Calculated properties

Formula; Space group; Functional; Magnetic moment [Bohr magnetons per atom]
Cd3Zn2Cl10; R-3m; r2SCAN; 0.00
LaNiBi; P6₃/mmc; r2SCAN+rVV10; 0.00